Q: What does rVV10 give for Sn_{In} in tetragonal Np₂Pd₂In [P4/mbm] (sublattice concentration 1/6) (remark: not the ground state)?
A: The largest spin moment on one atom is 3.423 μB.

Task: estimate the hybrid DFT (HSE06) result for the (11-20) surface of MgCrF6 [P312] (12.0 Å film).
Answer: largest spin moment on one atom 1.809 μB

Q: What does DFT (PBEsol) give for a (100) slab of ThCr2Si2-type HoFe₂Si₂ (film 3.9 angstroms in thickness)?
A: The largest spin moment on one atom is 3.489 μB.

Task: estimate the DD-RSH-CAM result for a neutral F vacancy in SrSnF6 [R-3] (32-atom cell) (remark: doubtful: differences from other cells or methods may come from unequal k-meshes, smearings or other settings).
Answer: largest spin moment on one atom 0.175 μB

Q: What does HSE12 give for Sb_{Ag} in delafossite silver indium oxide [R3̄m] (sublattice concentration 1/7) (remark: doubtful: differences from other cells or methods may come from unequal k-meshes, smearings or other settings)?
A: The largest spin moment on one atom is 0.323 μB.

Q: What does hybrid DFT (HSE06) give for a (010) slab of monoclinic Fe₂Nb₂O₇ [C2/m] (film 4.0 angstroms in thickness)?
A: The largest spin moment on one atom is 3.581 μB.

Q: What does DFT (r2SCAN) give for neutral V_{O} (site 2 of 4) in monoclinic MgCu₂P₂O₈ [C2] (simulation box of 52 atoms)?
A: The largest spin moment on one atom is 0.738 μB.

Q: What does r2SCAN+D3(BJ) give for Fe_{Tc} in α-technetium(III) chloride (sublattice concentration 1/6) (remark: doubtful: the cells may be in different spin or electronic states, so their differences needn't come from the stated change)?
A: The largest spin moment on one atom is 3.314 μB.